First-principles data

[r2SCAN] Li2HfZrIr2Ge2 (P-4m2, #115): Vzz at the Ir nucleus = -0.163 ×10²¹ V/m², ηQ(Ir) = 0.68, Ir quadrupolar coupling constant CQ (absolute value) = 3.21 MHz, frequency of the uppermost Ir NQR line = 1.72 MHz
[r2SCAN] Cr-Ga-Al compound Cr4GaAl (P4/mmm, #123): energy above the convex hull = 17 meV per atom
[r2SCAN with HSE06 band edges] antiperovskite Ca3SnO, O-site Cl, under the most favorable growth conditions for the defect (remark: further charges may be stable): formation energy (EF = Eg/2) = 1.07 eV
[r2SCAN] Y6Au2Se3S (C2/m, #12), 197Au Mössbauer effect: ΔEQ(Au) = -2.93 mm/s, Vzz at the Au nucleus = -25.8 ×10²¹ V/m², ηQ(Au) = 0.66
[G0W0@PBE] seligmannite PbCuAsS3, based on the r2SCAN crystal structure: calculated Eg (direct) = 1.74 eV; vs lab value: band gap = 1.31 eV (orthorhombic)
[r2SCAN+rVV10] Sr-La-Bi compound SrLa2Bi2 (P4/mbm, #127): Vzz at the Sr nucleus = 0.39 ×10²¹ V/m², ηQ(Sr) = 0.69, Sr quadrupolar coupling constant CQ (absolute value) = 2.85 MHz, frequency of the uppermost Sr NQR line = 0.457 MHz, Vzz at the La nucleus = -7.52 ×10²¹ V/m², ηQ(La) = 0.68
[r2SCAN] Sr3CaAu2 (C2/m): total DOS at the Fermi energy = 0.69 per eV per atom, bare Sommerfeld coefficient = 9.84 mJ/(mol K²)
[r2SCAN] Ba2Sr7Ca2 (C2/m): net magnetic moment μ = 0.00 μ_B/atom
[r2SCAN+SOC] Ti2Fe2Ir2InGa (P-4m2, #115): E_MAE = -1.0 meV per magnetic atom
[r2SCAN] CsOsC3O3Cl3 (P2_1/c, #14): Os quadrupolar coupling constant CQ (absolute value) = 139 MHz, frequency of the uppermost Os NQR line = 70.0 MHz
[r2SCAN with HSE06 band edges] ordered inverse spinel Mg2TiO4, Mg on the Ti site, under the most favorable growth conditions for the defect (remark: further charges may be stable): formation energy (EF = Eg/2) = 1.61 eV
[r2SCAN] MoCo2Zn2 (Cmmm): Néel transition temperature = 420 K
[r2SCAN] Mn2RhAuN (manganese rhodium gold nitride) (P4/mmm, #123), 197Au Mössbauer effect: ΔEQ(Au) = 1.25 mm/s, Vzz at the Au nucleus = 11.8 ×10²¹ V/m², ηQ(Au) = 0.00
[r2SCAN] La2Sc2Si2N (I4/mmm, #139): intraband plasma frequency = 1.85 eV, rms electron group velocity at EF = 3.12 ×10⁵ m/s, ρ·λ = 46.8 ×10⁻¹⁶ Ω m², ωp,min = 0.86 eV, maximum Drude plasma frequency = 2.18 eV, ρλ along the most favorable axis = 33.9 ×10⁻¹⁶ Ω m²
[r2SCAN with HSE06 band edges] Zr3TiO8 (I-42m), Cl on O's site, site 8i at 0.22 0.22 0.41, in the growth that favours it most (remark: further charges may be stable): formation energy (EF = Eg/2) = 0.72 eV
[r2SCAN+SOC] Hf-Zr-Co compound Hf3ZrCo8 (R3m, #160): orbital moment μL of Zr for spins parallel to the c axis = -0.032 Bohr magnetons, orbital magnetic moment of zirconium with spins along the a axis = -0.027 Bohr magnetons
[r2SCAN] Na5Dy4Si4O16F (I-4, #82), temp. 300 K: four-phonon scattering as a percentage of all scattering of heat-carrying phonons = 16
[r2SCAN+SOC] Sc3CrS6 (scandium chromium sulfide) (R-3, #148): magnetocrystalline anisotropy constant = 0.013 MJ/m³, E_MAE = 0.016 meV per magnetic atom
[r2SCAN+SOC] Sc-Ti-Mn compound ScTi2Mn9 (R-3m, #166): orbital moment μL of Sc for spins parallel to the c axis = -0.007 Bohr magnetons, orbital moment μL of Ti for spins parallel to the c axis = -0.011 Bohr magnetons, orbital magnetic moment of scandium with spins along the a axis = -0.005 Bohr magnetons, orbital magnetic moment of titanium with spins along the a axis = -0.017 Bohr magnetons
[HSE06] CaBiF6 (C2/m): largest sphere-integrated Bi moment magnitude = 0.15 Bohr magnetons, largest sphere-integrated F moment magnitude = 0.12 Bohr magnetons
[r2SCAN] BiHfIrO6 (bismuth hafnium iridium oxide) (P-31c, #163): magnetic ordering (Curie) temperature = 186 K, spin-wave stiffness = 246 meV Å², micromagnetic exchange stiffness = 1.6 pJ/m
[r2SCAN with HSE06 band edges] Ruddlesden-Popper Ba2SnO4 (I4/mmm), interstitial Sn, in the growth that favours it most: charge-state +4 formation energy (EF at the VB maximum) = -3.94 eV, charge-state +3 formation energy (EF at the VB maximum) = -1.42 eV, charge-state +2 formation energy (EF at the VB maximum) = -0.13 eV
[r2SCAN+SOC] Ba3Ca2Si2N6 (C2/c, #15): undoped electrical conductivity over relaxation time at 900 K = 2.8e-05 ×10¹⁸ per Ω m s
[r2SCAN] CuAlCl4 (P-42c): 1D u_rms(Cu) at 298 K = 0.191 angstrom, 1D u_rms(Al) at 298 K = 0.142 angstrom, 1D u_rms(Cl) at 298 K = 0.171 angstrom
[r2SCAN] Ti-Au-Al compound Ti3Au2Al3 (Pmmm, #47): Vzz at the Au nucleus = 18.6 ×10²¹ V/m², ηQ(Au) = 0.43, Au quadrupolar coupling constant CQ (absolute value) = 246 MHz, frequency of the uppermost Au NQR line = 127 MHz
[r2SCAN+rVV10] GdAuSnTe3 (gadolinium gold tin telluride) (Cmcm, #63): Au quadrupolar coupling constant CQ (absolute value) = 59.1 MHz, frequency of the uppermost Au NQR line = 30.8 MHz
[r2SCAN] Ca8PtZn2 (Cm): Vzz at the Pt nucleus = 5.98 ×10²¹ V/m², ηQ(Pt) = 0.85
[r2SCAN] Rh4Pt2Sn2B (rhodium platinum tin boride) (I4/mmm, #139): Vzz at the Pt nucleus = -15.0 ×10²¹ V/m², ηQ(Pt) = 0.00
[r2SCAN] Y-Au-Ga compound Y2AuGa3 (Cm, #8): Vzz at the Au nucleus = 18.6 ×10²¹ V/m², ηQ(Au) = 0.56, Au quadrupolar coupling constant CQ (absolute value) = 246 MHz, frequency of the uppermost Au NQR line = 129 MHz
[r2SCAN+rVV10] Zn2Sn2Sb3P (C2, #5): 1D u_rms(Zn) at 298 K = 0.119 angstrom, 1D u_rms(Sn) at 298 K = 0.104 angstrom, 1D u_rms(Sb) at 298 K = 0.104 angstrom, 1D u_rms(P) at 298 K = 0.101 angstrom
[r2SCAN] BaAl2GeS6 (P1, #1): phonon free energy Fph(298 K) = 0.0 meV per atom
[r2SCAN+rVV10] monolayer GaSe on Rh(110): vacuum level with the sheet relative to that without it = -0.284 eV